Calculated properties

formula, space group, method, volume per atom [Å^3/atom]
ordered PbSnSeS₀.₅Te₀.₅, "Cm, no. 8", DFT-PBEsol, 27.8